Computed values

The (10-10) surface of CsNiI3 [P63/mmc] (6.8 Å film) was studied in HSEsol (remark: not the ground state), where its total magnetic moment per atom equals 0.40 μ_B/atom. Within LDA, orthorhombic AuUCsSe3 [Cmcm] is found to have a total magnetic moment per atom of 0.33 μ_B/atom. A two-dimensional structure of monoclinic V2ZrTe6 [C2/m] (number of layers: 1) was studied in rVV10 (remark: doubtful: the cells may differ in a second way, such as a distortion that only some of them made, so their differences needn't come from the stated change), where its total magnetic moment per atom equals 0.30 μ_B/atom. Within BEEF-vdW, the (010) surface of CoFe2Se4 [C2/m] (8.7 Å film) is found to have a total magnetic moment per atom of 0.44 μ_B/atom. Within BLYP, the (110) surface of Zr2Ti2CrN5 [I4/mmm] (6.6 Å film) is found to have a total magnetic moment per atom of 0.30 μ_B/atom. Within r2SCAN+rVV10, a two-dimensional structure of trigonal Re2NiO8 [P-3m1] (number of layers: 1) is found to have a total magnetic moment per atom of 0.18 μ_B/atom. Within PBEsol, the (110) surface plane of tetragonal SnCo4Sc5 [P4/mmm] (film 6.5 angstroms in thickness) (remark: doubtful) is found to have a total magnetic moment per atom of 0.08 μ_B/atom. Within r2SCAN, a (11-20) film of BaMoF6 (about 11 Å thick (on the ordered crystal's own axes), with Br for the outermost F) is found to have a total magnetic moment per atom of 0.25 μ_B/atom. FePt3Ni3 [R3m] was studied in r2SCAN, where its total magnetic moment per atom equals 0.88 μ_B/atom. The (110) surface plane of tetragonal PtCo4Ir3 [P4mm] (film 7.5 angstroms in thickness) was studied in PBEsol, where its total magnetic moment per atom equals 0.84 μ_B/atom. Within PBEsol, PdFeCu3Ni2 [P1] is found to have a total magnetic moment per atom of 0.55 μ_B/atom. Within HSE12, the (100) surface plane of tetragonal Bi2Mn2Ba [I4/mmm] (film 4.5 angstroms in thickness) (remark: not the ground state) is found to have a total magnetic moment per atom of 1.99 μ_B/atom. Within HSE06, monoclinic Ga2Cu6Ti3Ta [Cm] is found to have a total magnetic moment per atom of 0.46 μ_B/atom. The (100) surface plane of tetragonal Bi2CuU [P4/nmm] (film 9.0 angstroms in thickness) was studied in HISS (remark: not the ground state), where its total magnetic moment per atom equals 0.72 μ_B/atom. Within r2SCAN, the (010) surface plane of monoclinic Bi2MnMgS4Cl2 [C2/m] (film 7.7 angstroms in thickness) (remark: not the ground state) is found to have a total magnetic moment per atom of 0.50 μ_B/atom. orthorhombic Fe2VC [Pna21] was studied in r2SCAN+rVV10 (remark: doubtful), where its total magnetic moment per atom equals 0.85 μ_B/atom. orthorhombic EuH2 [Pnma] was studied in r2SCAN, where its total magnetic moment per atom equals 2.33 μ_B/atom. tetragonal Pb2Fe [I4/mcm] was studied in mBEEF, where its total magnetic moment per atom equals 0.95 μ_B/atom. Ti3Co2Al [P4/mmm] was studied in PBEsol, where its total magnetic moment per atom equals 0.08 μ_B/atom. tetragonal GaAl5FeY2 [I4mm] was studied in LDA (remark: doubtful), where its total magnetic moment per atom equals 0.06 μ_B/atom. tetragonal MnFe2GeN [I4/mcm] was studied in WC (remark: not the ground state), where its total magnetic moment per atom equals 0.21 μ_B/atom. The (10-11) surface plane of rhombohedral Al4Co3 [R-3m] (film 6.8 angstroms in thickness) was studied in r2SCAN, where its total magnetic moment per atom equals 0.28 μ_B/atom. Fe2RhAu [I4/mmm] was studied in MS-B86bl, where its total magnetic moment per atom equals 1.72 μ_B/atom. The (110) surface of MnIrCoAl [F-43m] (4.1 Å film) was studied in PBEsol+SOC (remark: doubtful), where its total magnetic moment per atom equals 0.95 μ_B/atom. Within r2SCAN, the (100) surface of Fe2PdAl2B2 [Cmmm] (5.8 Å film) is found to have a total magnetic moment per atom of 0.60 μ_B/atom. Within HSE06, the (010) surface plane of monoclinic Ni6CoFe3 [P21/m] (film 8.0 angstroms in thickness) is found to have a total magnetic moment per atom of 1.68 μ_B/atom. Within BEEF-vdW, the (110) surface plane of tetragonal Co4Mn [I4/m] (film 3.9 angstroms in thickness) is found to have a total magnetic moment per atom of 2.18 μ_B/atom. The (100) surface plane of tetragonal RhFeBaP2 [I-4m2] (film 7.7 angstroms in thickness) was studied in r2SCAN, where its total magnetic moment per atom equals 0.36 μ_B/atom. orthorhombic NpI3 [Cmcm] was studied in HISS, where its total magnetic moment per atom equals 1.00 μ_B/atom. The (010) surface plane of monoclinic CrSrBaO4 [P21/m] (film 11.5 angstroms in thickness) was studied in HSE06, where its total magnetic moment per atom equals 0.29 μ_B/atom. Within PBEsol, K2FeNiCl6 [C2] is found to have a total magnetic moment per atom of 0.60 μ_B/atom. tetragonal PbSnZnRh4Fe [I-4m2] was studied in optB88-vdW, where its total magnetic moment per atom equals 0.48 μ_B/atom.